[PET-OMat-S+D3(BJ) (machine-learned potential)] platinum disulfide (P-3m1), isolated sheet, 1L (remark: without LO-TO splitting): ω_max(Γ) = 334 1/cm
[DFT-PBEsol] Cd2HgSTe2 (Imm2) (remark: without LO-TO splitting): ω_max(Γ) = 238 1/cm
[PET-OMAD-S (machine-learned potential)] lead tin telluride PbSnTe3 (R3m) (remark: without LO-TO splitting): ω_max(Γ) = 157 1/cm
[PET-OMat-S (machine-learned potential)] Al5PAs4 (R3m) (remark: without LO-TO splitting): ω_max(Γ) = 430 1/cm
[MACE-MPA-0 (machine-learned potential)] YNbO4 (P21) (remark: without LO-TO splitting): ω_max(Γ) = 721 1/cm [experimental value: YNbO4 (M fergusonite (monoclinic), C2/c): highest zone-centre phonon = 832 cm⁻¹ (Raman-active modes only, Raman spectroscopy)]
[PET-MAD-S 1.6 (machine-learned potential)] gallium aluminum antimonide Ga4AlSb5 (R3m) (remark: without LO-TO splitting): ω_max(Γ) = 319 1/cm
[MACE-MPA-0 (machine-learned potential)] indium gallium aluminum phosphide InGaAlP3 (P3m1) (remark: without LO-TO splitting): ω_max(Γ) = 425 1/cm
[SevenNet-l3i5 (machine-learned potential)] CoNiGeSi (P2_1/m) (remark: without LO-TO splitting): ω_max(Γ) = 368 1/cm
[MACE-MPA-0 (machine-learned potential)] BaSrRuO4 (I4mm) (remark: without LO-TO splitting): ω_max(Γ) = 526 1/cm
[MACE-MPA-0 (machine-learned potential)] manganese niobium arsenide MnNbAs2 (P-3m1) (remark: without LO-TO splitting): ω_max(Γ) = 236 1/cm
[DFT-PBEsol] yttrium scandium nitride YScN2 (C2/m) (remark: without LO-TO splitting): ω_max(Γ) = 610 1/cm
[PET-OMAD-S (machine-learned potential)] InGa3As3Sb (Cm) (remark: without LO-TO splitting): ω_max(Γ) = 253 1/cm
[DFT-PBEsol] magnesium tin nitride (P3m1) (remark: without LO-TO splitting): ω_max(Γ) = 658 1/cm
[DFT-PBE] TaPO (P2_1/c) (remark: without LO-TO splitting): ω_max(Γ) = 623 1/cm
[DFT (LDA)] Pb2SSe (C2/m) (remark: without LO-TO splitting): ω_max(Γ) = 211 1/cm
[DFT-PBE] In5P2As3 (R3m) (remark: without LO-TO splitting): ω_max(Γ) = 306 1/cm